DFT results

[r2SCAN+rVV10] 5-fold site on the ScF₃(100) surface, reaction Sc* + F* + CH3SH(g) → Sc(SCH3)* + HF(g) at a top Sc atom (originally bonded to 5 F), A = 1.62 nm² per surface cell (remark: not checked against measurements; includes a rearrangement of the surface): reaction energy of the ligand's uptake = 0.55 eV
[rev-vdW-DF2//r2SCAN+rVV10] pristine rutile TiO₂(110), reaction Ti(SCH3)* + CH3SH(g) → Ti(SCH3)2* + H* (on O) at a top Ti atom (originally bonded to 5 O), A = 1.15 nm² per surface cell (remark: not checked against measurements; a state may be metastable; sensitive to the slab's thickness): reaction energy of the ligand's uptake = -0.28 eV
[RPBE//r2SCAN+rVV10] YF₃(010) + 1 YF₃ unit, reaction Y* + F* + HCl(g) → YCl* + HF(g) at the added Y atom (originally bonded to 6 F), A = 1.66 nm² per surface cell (remark: not checked against measurements): reaction energy of the ligand's uptake = 0.15 eV
[r2SCAN+rVV10] (110) face of alpha-PdCl₂, reaction Pd(acac)* + Cl* + Hacac(g) → Pd(acac)2* + HCl(g) at a top Pd atom (originally bonded to 4 Cl), A = 1.55 nm² per surface cell (remark: not checked against measurements; a state may be metastable): reaction energy of the ligand's uptake = 0.20 eV
[HSE06-D3(BJ)//r2SCAN+rVV10] (101̄4) CoCl₂, reaction Co* + Cl* + Hdmae(g) → Co(dmae)* + HCl(g) (dmae = 2-dimethylaminoethoxide) at a top Co atom (originally bonded to 5 Cl), A = 1.49 nm² per surface cell (remark: not checked against measurements): reaction energy of the ligand's uptake = -0.40 eV
[HSE06-D3(BJ)//r2SCAN+rVV10] (0001) LaF₃, reaction La(CF3COO)2* + F* + CF3COOH(g) → La(CF3COO)3* + HF(g) at a top La atom (originally bonded to 9 F), A = 1.33 nm² per surface cell (remark: not checked against measurements): reaction energy of the ligand's uptake = -0.26 eV
[rev-vdW-DF2//r2SCAN+rVV10] GaN(0001), with three Cl for every four top Ga atoms, reaction GaH* + Cl* + H2(g) → GaH2* + HCl(g) at a top Ga atom (originally bonded to 3 N and 2 Cl), 1.05 nm² cell (remark: not checked against measurements; a state may be metastable; the polar slab has an unscreened field): reaction energy of the ligand's uptake = 3.81 eV
[ωB97M-V//r2SCAN+rVV10] fluorinated m-HfO₂(1̄11) with 18.3 F/nm², reaction Hf(HCOO)* + F* + HCOOH(g) → Hf(HCOO)2* + HF(g) at a top Hf atom (originally bonded to 6 F; already out on the surface, 6.3 Å from its lattice site), after surface restructuring, in a cell of 1.31 nm² (remark: not checked against measurements; includes a rearrangement of the surface; the surface has many rebuilt forms, and lower ones may exist; the surface is metastable, as it has a lower form): reaction energy of the ligand's uptake = -0.53 eV
[ωB97M-V//r2SCAN+rVV10] 5-fold site on the FeF₃(011̄2) surface, reaction Fe* + F* + SiCl4(g) → FeCl* + SiFCl3(g) at a top Fe atom (originally bonded to 5 F), A = 1.33 nm² per surface cell (remark: not checked against measurements; a state may be metastable): reaction energy of the ligand's uptake = -0.61 eV
[ωB97M-V//r2SCAN+rVV10] AlN(0001), with three F for every four top Al atoms, reaction Al* + F* + CH3OH(g) → Al(OCH3)* + HF(g) at a top Al atom (originally bonded to 3 N and 3 F), 1.33 nm² cell (remark: not checked against measurements; the polar slab has an unscreened field): reaction energy of the ligand's uptake = -0.11 eV
[RPBE//r2SCAN+rVV10] (011̄2) InF₃, reaction In* + DME(g) → In(DME)* (DME = 1,2-dimethoxyethane) at a top In atom (originally bonded to 6 F), A = 1.17 nm² per surface cell (remark: not checked against measurements): reaction energy of the ligand's uptake = 0.25 eV
[RPBE//r2SCAN+rVV10] 5-fold site of α-AlF₃(011̄2), reaction Al(OiPr)* + F* + iPrOH(g) → Al(OiPr)2* + HF(g) at a top Al atom (originally bonded to 5 F), A = 1.92 nm² per surface cell (remark: not checked against measurements; a state may be metastable): reaction energy of the ligand's uptake = 1.50 eV